Simulation summary

With MS2, we obtain for γ-HMnO2 (P21/c) (at 8 GPa) a CBM effective mass of 1.64 mₑ.

Calculations on RuO4 (P-43n) (at 2 GPa) with r²SCAN+rVV10 yield a CBM effective mass of 1.99 mₑ.

Calculations on Al2Zr2O7 (#12) (at 12 GPa) with GGA-PBEsol yield a CBM effective mass of 0.63 mₑ.

Calculations on MgSiO3 (Imm2) with r²SCAN yield a CBM effective mass of 0.39 mₑ.